First-principles data

Q: What does GGA-PBEsol give for a 4-atom Co cluster on bare TiN(111), ending in Ti (lowest form found, unreacted with the surface) (remark: the same calculation in r2SCAN+rVV10 missed its lab check; the slab's magnetism may be an artefact)?
A: The E/atom above the bulk metal is 0.47 eV, the mean adsorption energy per atom relative to free atoms (positive = exothermic) is 5.35 eV and the energy to split into supported clusters of 2 and 2 atoms is 0.40 eV.